First-principles data

According to DFT-r2SCAN, a water interstitial (H2O or 2 OH) in a-InGaZnO$_4$ (low density, 5.53 g cm⁻³) (at a site beside a void where it rests at charge 0 as two hydroxyls, with O bonded to Ga at 1.97 Å, In at 2.15 Å, and O bonded to Ga at 1.93 Å, In at 2.16 Å, Fermi level at the conduction band minimum, against water vapour) (remark: a learned potential made the glass; not checked against measurements, and a related check on crystals missed; without dispersion; one site in one model) has a formation energy (charge 0) of -0.95 eV. According to rev-vdW-DF2, W(CH$_3$)$_3$_ads on tungsten (110) (remark: this method missed its lab check) has a formation energy (against W(s), CH4(g) and H2(g)) of 1.56 eV. According to rev-vdW-DF2, surface-bound AlH(acac) on Ir(111) (acac: acetylacetonate) (remark: this method missed its lab check) has a formation energy (against Al(s), CH4(g), H2O(g) and H2(g)) of 0.89 eV. At the HISS level, amorphous In$_2$O$_3$ containing an O_i defect (at a site where it rests at charge 0 as a peroxide ion, with O bonded to In at 2.17 Å, In at 2.46 Å, In at 2.46 Å, and O bonded to In at 2.12 Å, In at 2.22 Å, Fermi level at the conduction band minimum, against ½O2) (remark: a learned potential made the glass; not checked against measurements, and a related check on crystals missed; one site in one model; includes a lasting rearrangement of the glass) shows a formation energy (charge 0) of 0.80 eV and a formation energy (charge -2) of -0.56 eV. At the r2SCAN+rVV10//rev-vdW-DF2 level, MoNI$_2$/β-Mo$_2$N(001) (mixed Mo/N termination) (remark: the same calculation in rev-vdW-DF2 missed its lab check; some starts fell apart, so it may be short-lived) shows a formation energy (against Mo(s), HI(g), NH3(g) and H2(g)) of -3.89 eV. At the r2SCAN+rVV10//rev-vdW-DF2 level, CCCC adsorbed on Al/Sc-terminated Al3Sc(111) (remark: the same calculation in rev-vdW-DF2 missed its lab check) shows a formation energy (against CH4(g) and H2(g)) of 7.75 eV. According to r2SCAN+rVV10//rev-vdW-DF2, Ti(N(CH3)2)3Cp adsorbed on Si-terminated C54-TiSi2(111) (remark: the same calculation in rev-vdW-DF2 missed its lab check) has a formation energy (against Ti(N(CH3)2)3Cp(g)) of -1.36 eV and a formation energy (against Ti(s), CH4(g), NH3(g) and H2(g)) of 9.31 eV. According to DFT-HSE06, amorphous Ga$_2$O$_3$ containing an F_i defect (fluoride site at q = -1, F–Ga bond lengths 2.05 and 2.05 Å, Fermi level at the CBM, referenced to ½F$_2$) (remark: a learned potential made the glass; not checked against measurements; one site in one model) has a formation energy (charge -1) of -3.32 eV. According to r2SCAN+rVV10//rev-vdW-DF2, SiCl2CH2CHCH2 adsorbed on Si-terminated PtSi(011) (axes b < a < c) (remark: the same calculation in rev-vdW-DF2 missed its lab check) has a formation energy (against CH4(g), SiH4(g), HCl(g) and H2(g)) of -0.91 eV. According to rev-vdW-DF2, BO on the mixed nickel/silicon-terminated NiSi (111) surface (remark: this method missed its lab check) has a formation energy (against BH3(g), H2O(g) and H2(g)) of -2.25 eV. According to rev-vdW-DF2, Co(tmeda)Cl adsorbed on Co/Si-terminated CoSi(100) (tmeda: tetramethylethylenediamine) (remark: this method missed its lab check) has a formation energy (against Co(s), CH4(g), NH3(g), HCl(g) and H2(g)) of 2.83 eV. At the r2SCAN+rVV10//rev-vdW-DF2 level, hfac adsorbed on Al-terminated θ-CuAl2(001) (hfac: hexafluoroacetylacetonate) (remark: the same calculation in rev-vdW-DF2 missed its lab check; the surface itself rearranges) shows a formation energy (against H2O(g), CH4(g), HF(g) and H2(g)) of 6.94 eV. According to optB88-vdW//rev-vdW-DF2, MoO/t-MoSi$_2$(112) (Si-terminated) (remark: the same calculation in rev-vdW-DF2 missed its lab check) has a formation energy (against Mo(s), H2O(g) and H2(g)) of -0.71 eV. At the DFT-HSE06 level, F_i in a-In-Ga-Zn-O (In:Ga:Zn = 1:3:2) (site of a twofold-coordinated fluoride anion at charge -1, F–Zn and F–Ga distances of 2.03 and 2.03 Å respectively, Fermi energy at the conduction band edge, with respect to ½F$_2$) (remark: a learned potential made the glass; not checked against measurements; one site in one model) shows a formation energy (charge -1) of -3.43 eV. At the RPBE//rev-vdW-DF2 level, CH$_2$CCCHCHCH_ads on rhodium (211) (remark: the same calculation in rev-vdW-DF2 missed its lab check) shows a formation energy (against CH4(g) and H2(g)) of 7.62 eV. At the r2SCAN+rVV10//rev-vdW-DF2 level, W((CH3)3CN)(N(CH3)2)2 adsorbed on Si-terminated tetragonal WSi2(112) (remark: the same calculation in rev-vdW-DF2 missed its lab check) shows a formation energy (against W(s), CH4(g), NH3(g) and H2(g)) of 4.67 eV. At the DFT-HSE06 level, V_O defect in amorphous In-Ga-Zn oxide, In/Ga/Zn = 1/4/1 (4 sites averaged, 2 Ga and 1 Zn around the O site, E$_F$ at the conduction band minimum, chemical potential referenced to ½O$_2$) (remark: a learned potential made the glass; not checked against measurements; some of its traps are shallow in r2SCAN, and may ionise in a larger cell) shows a formation energy (charge 0) of 3.80 eV. According to HISS, an O vacancy near the interface of orthorhombic Hf$_{0.5}$Zr$_{0.5}$O$_2$(100) on amorphous SiO$_2$ (0.7 Å into the amorphous SiO2 from interface 2, at a site bonded to 1 Hf + 1 Si, Fermi level at the VBM of orthorhombic Hf0.5Zr0.5O2, against O2 molecules) (remark: one site in one model; includes a wider rearrangement of the stack; probably a metastable form; not checked against measurements) has a formation energy (charge +2) of -5.38 eV. At the HISS level, one added water molecule (whole or as two hydroxyls) in amorphous In-Ga oxide (In:Ga = 1:1) (at a site beside a void where it rests at charge 0 as two hydroxyls, with O bonded to In at 2.12 Å, In at 2.17 Å, and O bonded to Ga at 1.99 Å, Ga at 2.09 Å, In at 2.27 Å, Fermi level at the conduction band minimum, against water vapour) (remark: a learned potential made the glass; not checked against measurements, and a related check on crystals missed; without dispersion; one site in one model; includes a lasting rearrangement of the glass) shows a formation energy (charge 0) of -0.55 eV. According to optB88-vdW//rev-vdW-DF2, MoO(C$_6$H$_6$)_ads on molybdenum (111) (remark: the same calculation in rev-vdW-DF2 missed its lab check) has a formation energy (against Mo(s), CH4(g), H2O(g) and H2(g)) of 2.85 eV. According to optB88-vdW//rev-vdW-DF2, atomic H adsorbed on Ru(0001) precovered with 2.9 tmm per nm² (1.02 nm² cell, tmm: trimethylenemethane) (remark: the same calculation in rev-vdW-DF2 missed its lab check on clean surfaces) has a formation energy (against H2(g)) of -0.35 eV and a change in adsorption energy from the clean surface (positive if weaker) of 0.20 eV. According to rev-vdW-DF2, atomic C surface species on the Si-terminated (110) face of Mo$_3$Si (remark: this method missed its lab check) has a formation energy (against CH4(g) and H2(g)) of 2.40 eV. According to RPBE//rev-vdW-DF2, Ir(CH2CHCH) adsorbed on Al/Ir-terminated IrAl(110) (remark: the same calculation in rev-vdW-DF2 missed its lab check) has a formation energy (against Ir(s), CH4(g) and H2(g)) of 4.32 eV. At the optB88-vdW//rev-vdW-DF2 level, TaH3Cp adsorbed on N-terminated ε-TaN(10-11) (remark: the same calculation in rev-vdW-DF2 missed its lab check) shows a formation energy (against Ta(s), CH4(g) and H2(g)) of 1.60 eV. According to rev-vdW-DF2, cyclo-C(CH$_3$)N(CH$_3$)SiHN(CH$_3$) adsorbed on Co(0001) (remark: this method missed its lab check) has a formation energy (against CH4(g), NH3(g), SiH4(g) and H2(g)) of 2.21 eV. At the HSE06 (relaxed in HSE06) level, Cl interstitial in amorphous In-Zn-O (In:Zn = 5:1) (at a site where it rests at charge -1 as a chloride ion, with Cl bonded to In at 2.48 Å, Zn at 2.78 Å, In at 2.83 Å, Fermi level at the conduction band minimum, against ½Cl2) (remark: a learned potential made the glass; not checked against measurements; one site in one model) shows a formation energy (charge -1) of -1.16 eV. At the r2SCAN+rVV10//rev-vdW-DF2 level, surface-bound Ta(CH$_3$O) on aluminum-terminated Al$_3$Ta(110) (remark: the same calculation in rev-vdW-DF2 missed its lab check) shows a formation energy (against Ta(s), CH4(g), H2O(g) and H2(g)) of 1.23 eV. According to r2SCAN+rVV10//rev-vdW-DF2, CH$_2$C(O)N_ads on copper (111) (remark: the same calculation in rev-vdW-DF2 missed its lab check) has a formation energy (against CH4(g), NH3(g), H2O(g) and H2(g)) of 4.23 eV. According to HISS, a Mo vacancy near the interface of h-BN on monolayer MoS2 (3.1 Å into the monolayer MoS2 from interface 2, at a site bonded to 6 S, Fermi level at the VBM of monolayer MoS2, against bcc Mo) (remark: one site in one model; not converged with the cell's size; a broken-symmetry spin state; a hybrid's energy for a metal is a doubtful reference; not checked against measurements) has a formation energy (charge +2) of 8.18 eV and a formation energy (charge 0) of 7.83 eV. At the r2SCAN+rVV10//rev-vdW-DF2 level, surface-bound N(CH$_3$)$_2$ on silicon-terminated NiSi$_2$(111) (remark: the same calculation in rev-vdW-DF2 missed its lab check) shows a formation energy (against CH4(g), NH3(g) and H2(g)) of 1.00 eV. According to HISS, one added water molecule (whole or as two hydroxyls) in amorphous In-Zn oxide (In:Zn = 1:3) (at a site beside a void where it rests at charge 0 as two hydroxyls, with O bonded to Zn at 2.00 Å, Zn at 2.20 Å, In at 2.30 Å, and O bonded to Zn at 2.04 Å, Zn at 2.15 Å, Zn at 2.19 Å, Fermi level at the conduction band minimum, against water vapour) (remark: a learned potential made the glass; not checked against measurements, and a related check on crystals missed; without dispersion; one site in one model) has a formation energy (charge 0) of -1.04 eV. According to rev-vdW-DF2, c-[CH$_2$CH$_2$CH$_2$CH$_2$CH] adsorbed on NbSi$_2$(10$\bar{1}$2) with Si termination (remark: this method missed its lab check) has a formation energy (against CH4(g) and H2(g)) of 3.07 eV.